Crystal	Symmetry	Functional	Work of adhesion to Ni(111) (r2SCAN+rVV10) [J/m^2]	Ni(111) interface energy σ$_{int}$ from r2SCAN+rVV10 [J/m^2]	Adhesion-to-cohesion ratio for contact with nickel (111) at the r²SCAN-rVV10 level
HfTaC$_2$	No. 166	r²SCAN+rVV10	3.25	1.30	0.66